First-principles data

* CrAl$_7$ (No. 225), neutral Cr-on-Al antisite defect (Cr$_{Al}$) (next to 12 Al), 32-atom simulation cell: PBEsol average outward relaxation of the first-neighbor shell around the defect -0.045 Å, largest displacement of a host atom 0.045 Å
* NbOsSb (No. 216), neutral Os-on-Sb antisite defect (Os$_{Sb}$), 24-atom simulation cell: r²SCAN average outward relaxation of the first-neighbor shell around the defect -0.106 Å, largest displacement of a host atom 0.106 Å